Computed values

diffusion of the interstitial O along the coincidence interface of IrAl(110) with Ta-terminated WC-type TaN(0001), matched at 9:16 surface cells, rotated by 5.9°, TaN strained by -0.4% and -4.2% | RPBE (remark: the same calculation in r2SCAN missed its lab check; an idealized interface) | segregation energy from the same defect in bulk IrAl (negative if bound): -3.15 eV
4H-SiC (P6₃mc), point defect Siᵢ, 4H polytype, q = +1, S = 1/2, ~C1 | r²SCAN on HSE06 geometries (remark: this charge is never the stable one; probably depends on the cell's size; sensitive to the k-mesh) | net spin on all the C atoms: 0.26 electrons | net spin on all the Si atoms: 0.74 electrons
Mn_4/Si(100)-p(2×2), clean, asymmetric dimers, best structure from the search, no reaction with the substrate | rev-vdW-DF2 (remark: the same calculation in r2SCAN+rVV10 missed its lab check; an atom lies within the surface; may include a change of the surface itself; the intact adatom is only metastable; its magnetic state differs between methods; the flat form isn't level) | energy to detach one atom as an isolated adatom: 0.67 eV
ligand substitution [Pd(C₂H₃O₂)(H₂O)₃]⁺ + C₂H₃O₂⁻ → [Pd(C₂H₃O₂)₂(H₂O)₂] + H₂O in aqueous solution, ligand, in any protonation state: acetate | r²SCAN-D4/SMD//B3LYP-D4 with no outer waters (remark: the same calculation in ωB97M-V/SMD missed its lab check; the method's mean absolute error on like measurements is 10.1 log units) | log10 of the binding constant at 25 °C: 12.5
interstitial H near the interface of Si3N4 on Si(111), 5.4 Å into the amorphous Si3N4 from interface 1, bonded to 1 N at charge +1, bonded to 1 Si at charge -1 | HSE06 (remark: one site in one model; its depth differs with its charge; this method missed its lab check; includes rebonding) | mass-weighted displacement ΔQ between the charge states (+1/-1): 4.7 amu^½ Å
CoCl₂(101̄4) surface with one added formula unit of CoCl₂, reaction Co(HCOO)2* → Co(HCOO)2(g) at the added Co atom (originally bonded to 4 Cl), simulation cell with a 1.49 nm² cross-section parallel to the surface | rev-vdW-DF2//r²SCAN+rVV10 (remark: not checked against measurements; its electronic state is in doubt) | desorption energy of the etch product: 1.89 eV
Sr-Ta co-doped Pbcn HfO₂ (3.12 cat.% Sr, 6.25 cat.% Ta), stress-free, Hf₂₉Ta₂SrO₆₄ SQS supercell, one configuration | r²SCAN+rVV10 (remark: not checked against measurements) | shortest edge of the pseudocubic cell: 4.915 Å | middle edge of the pseudocubic cell: 5.205 Å | longest edge of the pseudocubic cell: 5.711 Å
rhombohedral BaTiO₃, point defect Nb_Ti, under the most favourable growth conditions for the dopant, Δμ_Nb = 0 eV and Δμ_Ti = -1.25 eV relative to the elemental phases | r²SCAN with HSE06 band edges + a polaron self-interaction correction (remark: not checked against measurements) | formation energy with Fermi level at valence band top (charge 0): 0.23 eV
α-Ga2O3 (R-3c) with Nb on 3.12% of the Ga sites (1.3×10²¹ cm⁻³), periodic array of neutral dopants, at the undoped r2SCAN lattice, no spin-orbit coupling | TASK on r²SCAN geometries (remark: the same calculation in HSE06 missed its lab check; other states lie between the host-like edges) | calculated change in the band gap on doping (between the host-like band edges): 0.135 eV
non-crystalline Ga-Zn oxide of metal composition Ga:Zn = 5:1, O atom (bonded to 3 Ga; 2.39 Å from the defect) at interstitial H (charge +1; as a hydroxyl; nearest metals Ga at 2.3 Å, Ga at 2.4 Å, Ga at 2.7 Å, Ga at 2.9 Å and Ga at 3.1 Å) | r²SCAN (remark: such values missed their lab check; a learned potential made the glass) | quadrupole coupling C_Q of ¹⁷O: 5.95 MHz | field-gradient asymmetry η: 0.31
interstitial C near the interface of HfO2/SiO2 on Si(001) (model 2), 0.1 Å into the amorphous SiO2 from interface 3, the second interface of SiO2 with HfO2, bonded to 2 O + 1 Si at charge +2, bonded to 1 Hf + 1 O + 1 Si at charge -1, Fermi level at the VBM of Si, against graphite | HSE06 (remark: one site in one model; includes a wider rearrangement of the stack; not converged with the cell's size; not checked against measurements) | formation energy (charge +2): 2.77 eV | formation energy (charge +1): 3.45 eV
α-Al2O3 (R-3c), Co on Al's site, net spin 3 μB at charge -1 and 2 μB at charge -2 | DD-r²SCAN (remark: such values missed their lab check) | relaxation energy (charge -1, from the geometry of charge -2): 1.19 eV | Huang Rhys factor (charge -1, from the geometry of charge -2): 14 | effective phonon energy (charge -1, along the -1/-2 configuration coordinate): 75 meV | relaxation energy (charge -2, from the geometry of charge -1): 1.14 eV | Huang Rhys factor (charge -2, from the geometry of charge -1): 14 | effective phonon energy (charge -2, along the -1/-2 configuration coordinate): 71 meV
amorphous In-Ga-Zn-O (In:Ga:Zn = 5:1:6), Zn atom (bonded to 4 O; 2.74 Å from the defect) at two interstitial H from a split H2 (charge 0; as one H on metal and a hydroxyl; the metals nearest to either H are Zn at 1.7 Å, Zn at 1.8 Å, In at 2.7 Å, Zn at 2.7 Å and Zn at 2.7 Å) | r²SCAN (remark: not checked against measurements; a learned potential made the glass; with the core hole its sign may differ) | initial-state Zn 1s binding-energy shift (relative to its element's mean in the defect-free film): 0.21 eV | initial-state Zn 1s binding-energy shift (relative to the same atom without the defect): -0.04 eV
Si dangling bond back-bonded to three Si atoms near the HfO₂/Si(001) interface, 0.7 Å into the Si from interface 2, the lower (001) face of Si against HfO2, total charge 0, reaction: Si-H + NH3 → Si-NH2 + H2 | r²SCAN+rVV10 (remark: one path at one site in one model; an end point may not be fully relaxed; the products have a lower arrangement; not checked against measurements) | reaction energy (final less initial state): 0.02 eV
monoclinic Ga₂O₃, vacant O lattice site, fourfold-coordinated O site, +2 charge state | r²SCAN + T-matrix (remark: not checked against measurements; the defect's scattering is probably a little low; a charged defect's resonance can depend on the cell's size; a lower structure may have been missed; this charge state may not be the stable one) | lowest resonant phonon-scattering frequency (sharp or broad, from the scattering phase shifts): 3.2 THz
fluorinated m-HfO₂(001) with 7.6 bridging F/nm², B atom (bonded to 3 F, and to O of the surface) of intact adsorbed BF3, θ = 0.95 nm⁻² | r²SCAN+rVV10 (remark: one of several forms of this termination; the surface is metastable, as it has a lower form) | shortest bond length B-F: 1.33 Å | longest bond length B-F: 1.47 Å | bond length B-O (to the surface): 1.47 Å | height above the adsorbate-free surface's top heavy atom: 1.0 Å
Ru₂Al₃ (I4/mmm), freestanding 1.26-nm-thick (101)-oriented thin film, 21 atomic layers, symmetric Al termination, as-cut d_12 = 0.58 Å to the subsurface Al layer, T = 300 K, I ∥ [010] | PBEsol on rescaled r²SCAN geometries (remark: not checked against measurements) | ballistic conductance per width: 8.55 G₀/nm | ballistic conductance per cross-sectional area: 0.525 ×10¹⁵ S/m² | ratio to the bulk's ballistic conductance per area: 1.07 | ratio to the bulk's conductivity (at the same constant relaxation time): 0.779
amorphous In-Ga-Zn-O (In:Ga:Zn = 2:1:2), O atom (bonded to 1 In and 3 Zn; 2.52 Å from the defect) at an O vacancy holding one H (charge -1; as H on metal; the missing O was bonded to 1 Ga and 3 Zn; nearest metals Zn at 1.7 Å, Ga at 2.1 Å, Zn at 2.5 Å, Zn at 2.8 Å and In at 2.8 Å) | r²SCAN (remark: not checked against measurements; a learned potential made the glass; it may ionize in a larger cell; metals trap two of the electrons, and in HSE06 such forms are almost never as stable as charge +1; without the cell's charged background, about 0.2 eV higher per unit of positive charge; with the core hole its sign may differ) | initial-state O 1s binding-energy shift (relative to its element's mean in the defect-free film): 0.17 eV | initial-state O 1s binding-energy shift (relative to the same atom without the defect): 0.35 eV
initially bare cubic TaN(100), after adsorbing 20.8 H per nm², 0.77 nm² cell | r²SCAN+rVV10 (remark: a rebuilt layer, which a real surface needn't reach; r2SCAN+rVV10's magnetism here may be an artefact; the slab may be too thin; the starting surface has a lower form) | mean Bader charge (added H bonded to 2 Ta): -0.44 e | mean H-Ta bond length (added H bonded to 2 Ta): 1.922 Å
NbSi₂ (P6₂22), O bound to the Si vacancy, oxygen with 1 Si in its first coordination shell | RPBE on rescaled r²SCAN geometries (remark: not checked against measurements) | binding energy of interstitial O to the vacancy (positive if they attract, without zero-point energy): 1.65 eV | binding energy of interstitial O to the vacancy (positive if they attract, with zero-point energy from r2SCAN): 1.66 eV
bare tungsten (110) substrate, band of the C-C stretch of CH bonded to two C and W (mixed with the bend of CH bonded to two C and two W; bend of CH bonded to two C and W; the highest in wavenumber of 3 such; one mode per cell) at the reacting site after the step aniline → NHPh* + H* (aniline dissociates at a bond to H), cell covering 1.1 square nanometres | PBEsol (remark: the product may have lower forms) | mean length of the stretching bonds: 1.447 Å
CH₃OH* → CH₃* + OH* on PF₃-precovered Mo(110) (3.6 PF₃/nm²), 1.12 nm² of surface per periodic cell | harmonic transition-state theory on RPBE//rev-vdW-DF2 (remark: any barrier to entering the layer is left out) | log10 of the reaction probability per collision from the gas (300 °C, if the layer doesn't block it): -9.4
GaN, point defect Wᵢ, charge +1, spin 1/2, about Cs symmetry, nucleus: Ga with 4 N at 1.88 to 1.96 Å, 3.51 Å from the atom with the most spin | PBEsol on HSE06 geometries (remark: the isotropic part lacks core polarization) | isotropic ⁶⁹Ga hyperfine coupling a: 71.6 MHz | axial ⁶⁹Ga hyperfine coupling b (A∥ = a + 2b): 3.18 MHz
amorphous In-Ga-Zn-O (In:Ga:Zn = 3:1:2), O atom (bonded to 1 Ga and 3 Zn; 3.49 Å from the defect) at interstitial H (charge -1; as a hydroxyl; nearest metals Ga at 2.3 Å, Zn at 2.5 Å, In at 2.6 Å, In at 2.8 Å and Zn at 2.8 Å) | r²SCAN (remark: not checked against measurements; a learned potential made the glass; it may ionize in a larger cell; metals trap two of the electrons, and in HSE06 such forms are almost never as stable as charge +1; without the cell's charged background, about 0.2 eV higher per unit of positive charge; with the core hole its sign may differ) | initial-state O 1s binding-energy shift (relative to its element's mean in the defect-free film): 0.53 eV | initial-state O 1s binding-energy shift (relative to the same atom without the defect): 0.09 eV